| crystal | method | transition-state C–H bond length for the bond being broken [Å] | modulus of the imaginary harmonic frequency of the transition structure on a rigid slab [cm^-1] | net adsorbate charge at the transition state from Bader analysis [e] | ZPE difference between transition state and initial state [eV] |
|---|---|---|---|---|---|
| the reaction CH3C(CH2)(O)C(CH)CH2* → CH3C(CH)(O)C(CH)CH2* + H* on Ru(10-11) | rev-vdW-DF2 | 1.72 | 884 | -1.26 | -0.14 |